Simulation summary

HCOOH* dissociation into HCO* and OH* on Mo(321) with 9.0 preadsorbed CO per nm², slab cell with a surface area of 1.11 nm² | r²SCAN+rVV10//rev-vdW-DF2 (remark: the same calculation in rev-vdW-DF2 missed its lab check on clean surfaces' barriers; the layer rearranges into a higher form than its reference, and a lower one may exist; the layer has a lower arrangement that the search missed; the barrier may be too high, as the path starts above the reactants' lowest state; the search may have missed a lower arrangement of the layer) | Ea,rev (from separately adsorbed products) 1.67 eV